Computed values

We ran HSE06 ΔSCF on r2SCAN geometries on a Zn atom (neighbours O at 1.93, 1.96 and 1.98 Å; H at 1.80 Å; nearest metal Zn at 2.71 Å; 1.8 Å from the defect) at an O vacancy holding one H (charge +1; as H on metal; the missing O was bonded to 1 In, 1 Ga and 2 Zn; nearest metals Zn at 2.1 Å, Ga at 2.1 Å, In at 2.1 Å, Zn at 2.3 Å and Zn at 3.3 Å) in InGaZnO4 in the amorphous state (remark: not checked against measurements; a learned potential made the glass; without the cell's charged background, about 0.2 eV higher per unit of positive charge) and found that its Zn 2p core-level shift (CLS) from the mean Zn binding energy in the pristine film is 0.09 eV.